DFT results

Compound; Case; Functional; Remark; Result
Si₀.₅Ge₀.₅(100)-(2×1) with one F per dimer atom; "etch step (*Si)2GeF2 + F(g) → (*Si)GeF3 + *Si• (F• breaking the Ge-Si back bond, from the Ge side; once the site has reacted with 1 F2), Ge site with initial d(Ge–F) = 1.72, 1.77 Å and d(Ge–Si) = 2.39, 2.40 Å, 1.22 nm² supercell"; r2SCAN+rVV10; "one random arrangement of the alloy; the etchant has already bound at the start; the saddle may be that of another motion"; zero-point correction to the transition-state energy (relative to the separated reactants) 0.02 eV
a-SiCN:H with 21 at.% H (modeled as Si₄₆N₃₂C₂₆H₂₈); reaction Si-H + NH3 → Si-NH2 + H2 of one molecule with one Si-H bond, one 1.49 Å bond chosen for a low-energy saddle point, first coordination shell 1 H + 3 N around the attacked Si and 1 Si around the leaving H; r2SCAN+rVV10; "the glass is a bond-switching model; other bonds change too; this glass's gap and easiest reactions may be those of defects; the highest of 2 saddles"; zero-point correction to the transition-state energy (relative to the free gas and the empty glass) -0.02 eV
a-SiOCN containing 11 at.% H (Si₄₀O₄₀N₁₈C₁₀H₁₄ cell); reaction Si-O + H2 → Si-H + H-O of one molecule with one Si-O bond, one bond chosen for a low TS, 1.67 Å long, coordination 3 O + 1 C at the attacked Si and 2 Si at the leaving O, angle at that O 158°; r2SCAN+rVV10; "the glass is a bond-switching model; other bonds change too; the highest of 2 saddles; rough, as the saddle's unstable mode wasn't resolved"; zero-point correction to the transition-state energy (relative to the free gas and the empty glass) 0.23 eV
amorphous phase of Si₃N₄; reaction Si-N + NH3 → Si-NH2 + H-N of one molecule with one Si-N bond, single typical site: bond length 1.74 Å, Si under attack with 4 N neighbors, departing N with 3 Si neighbors and angles to the bond of 109° and 130°; r2SCAN+rVV10; "a learned potential made the glass; the attacked bond doesn't fully break; a higher saddle may lie on the way"; zero-point correction to the transition-state energy (relative to the free gas and the empty glass) 0.06 eV
bare α-Al₂O₃ surface with (0001) orientation; reaction CCTBA → CO* + C11H10Co2O5* (dissociative adsorption), 1.37 nm² slab cell; r2SCAN+rVV10; -; "zero-point correction to the transition-state energy (relative to the separated reactants) -0.06 eV; zero-point correction to the reaction energy (from the separated reactants to the product) -0.05 eV"
amorphous phase of Si₄O₅N₂; reaction Si-N + H2O → Si-OH + H-N of one molecule with one Si-N bond, cleavage of one typical 1.76 Å bond between the attacked Si (bonded to 3 O, 1 N) and N (bonded to 3 Si, at 111° and 119° to the cleaved bond); r2SCAN+rVV10; "a learned potential made the glass; the highest of 2 saddles"; zero-point correction to the transition-state energy (relative to the free gas and the empty glass) 0.01 eV
amorphous phase of Hf₂Si₂O₅N₂; reaction Hf-N + NH3 → Hf-NH2 + H-N of one molecule with one Hf-N bond, for a representative 2 Å Hf–N bond, attacked Hf coordinated by 5 O and 1 N, leaving N by 2 Si and 1 Hf at 100° and 139° to the bond; r2SCAN+rVV10; "a learned potential made the glass; other bonds change too; the attacked bond doesn't fully break; a higher saddle may lie on the way"; zero-point correction to the transition-state energy (relative to the free gas and the empty glass) 0.04 eV
hydroxylated α-cristobalite SiO₂(101) with 4.9 single silanols per nm²; reaction O-H* + BCl3 → O-BCl2* + HCl (first ligand exchange), 1.63 nm² slab cell; r2SCAN+rVV10; other bonds change too; "zero-point correction to the transition-state energy (relative to the separated reactants) 0.03 eV; zero-point correction to the reaction energy (from the separated reactants to the separated products) -0.10 eV"
amorphous phase of Ta₃N₅; reaction Ta-N + H2O → Ta-OH + H-N of one molecule with one Ta-N bond, one 1.93 Å bond screened for low saddle-point and product energies, nearest neighbours 6 N for the attacked Ta and 2 Ta for the leaving N, whose bond angle is 145°; r2SCAN+rVV10; "a learned potential made the glass; other bonds change too; the attacked bond doesn't fully break"; "zero-point correction to the transition-state energy (relative to the free gas and the empty glass) -0.01 eV; zero-point correction to the reaction energy (from the free gas and the empty glass) 0.11 eV"
a-SiCN:H with 39 at.% H (modeled as Si₃₆N₂₂C₂₈H₅₄); reaction Si-N + HCl → Si-Cl + H-N of one molecule with one Si-N bond, one typical site, r(Si–N) = 1.77 Å, CN of attacked Si = 1 N + 3 C, CN of leaving N = 3 Si, θ(Si–N–Si) = 113°, 119° from the reacting bond; r2SCAN+rVV10; "the glass is a bond-switching model; the highest of 2 saddles; rough, as the saddle's unstable mode wasn't resolved"; zero-point correction to the transition-state energy (relative to the free gas and the empty glass) 0.12 eV
amorphous phase of TiO₂; reaction Ti-O + HF → Ti-F + H-O of one molecule with one Ti-O bond, attack at the Ti of one TiO5 unit, 1.79 Å bond picked for low final-state energy, leaving O shared by 2 Ti with a bridging angle of 138°; r2SCAN+rVV10; "a learned potential made the glass; other bonds change too; the attacked bond doesn't fully break"; "zero-point correction to the transition-state energy (relative to the free gas and the empty glass) -0.01 eV; zero-point correction to the reaction energy (from the free gas and the empty glass) 0.11 eV"
amorphous carbon-doped silicon oxide (SiCOH) with a methyl/Si molar ratio of two thirds (represented by Si₂₇C₁₈O₄₅H₅₄); reaction Si-O + HBr → Si-Br + H-O of one molecule with one Si-O bond, one site selected for low final-state energy, d(Si–O) = 1.64 Å, ∠Si–O–Si = 134°, attacked Si with 3 O and 1 C neighbors, leaving O with 2 Si; r2SCAN+rVV10; "the glass is a bond-switching model; rough, as the saddle's unstable mode wasn't resolved"; zero-point correction to the transition-state energy (relative to the free gas and the empty glass) 0.11 eV